[rev-vdW-DF2] CF2 on the (111) surface of iridium: shortest bond from adsorbate C to surface Ir = 2.07 Å, F-C bond length within the adsorbate = 1.37 Å